DFT results

α-SnO in P4/nmm, interstitial Au / HSE06 hybrid DFT / d$_{NN}$(Au–Sn) at q = +1: 2.54 Å